First-principles data

Br4 Cu1 In1 (No. 12), -1.2% biaxial strain in the (100) plane; r2SCAN+D3(BJ); energy relative to the unstrained cell 1.921 meV/atom; mean in-plane stress, positive in tension -0.912 GPa
Ag1 Hf1 Sc1 Se4 (No. 74); HSE06 hybrid DFT; computed smallest direct gap 1.121 eV
As4 In2 Sn1 Zn1 (No. 121); PET-OMat-S (machine-learned potential); shear modulus (Hill average) 26.27 GPa; Young's modulus (Hill average) 67.09 GPa; elastic constant C11 72.31 GPa; elastic constant C12 39.12 GPa; elastic constant C13 38.78 GPa; elastic constant C33 73.38 GPa
RuSb (Pnma), +2.4% biaxial strain in the (010) plane, other dimensions held; CHGNet 0.3.0 (machine-learned potential) (remark: doubtful: it relaxed to a cell whose proportions differ from the given one's by over 8%); energy relative to the unstrained cell 13.25 meV/atom; mean in-plane stress, positive in tension 4.743 GPa
C5 Nb2 Si2 Zr1 (No. 156); HSE06 hybrid DFT (remark: doubtful: it includes the strain energy of another functional's geometry); formation energy 0.02 eV per atom
Ta2GaSe2 (R-3m), +1.5% biaxial strain in the (0001) plane, other dimensions held; OFR2; density of states within about 0.2 eV of the Fermi level 0.464 states/eV per atom
Ca4Sn3O10 (I4/mmm); SCAN0; computed band gap 5.05 eV
Co1 Fe3 N4 (No. 215), +1.5% biaxial strain in the (001) plane; r2SCAN meta-GGA; volume 9.4 Å³ per atom
NpSi2 (C2/c), +3% biaxial strain in the (010) plane, other dimensions held; DFT (PBEsol); magnetic moment 0.00 μB per atom
Mg1 Mn1 N1 Zn2 (No. 123); LAK (remark: not the ground state; doubtful); formation energy 0.14 eV per atom
Pb4 Se2 Sn1 Te3 (No. 44), +3% biaxial strain in the (010) plane; GFN1-xTB (tight binding); volume 29.2 Å³ per atom
C₁₈H₈B₂N₄O₄ (No. 2), at 1 GPa; HSE06+D3(BJ); computed band gap 1.08 eV